[r²SCAN+SOC] SrLaAgTe2S (space group Cmcm): intrinsic Seebeck coefficient along the a axis at 600 K = -3 μV K⁻¹
[r²SCAN+SOC] ordered W0.75Mo0.25Se2 (space group P-6m2) (remark: The undoped crystal's own electrons and holes change the coefficient by 10 μV/K or more up to 10¹⁸ per cm³ at 900 K, and the second set's often at heavier doping and lower temperature too. Those values hang on the gap, and on giving electrons and holes the same relaxation time. r2SCAN usually makes a gap too narrow. HSE06 gives these bands a gap of 1.31 eV): Seebeck tensor component S_cc at 600 K without doping = -343 μV K⁻¹, Seebeck tensor component S_cc at 900 K without doping = -169 μV K⁻¹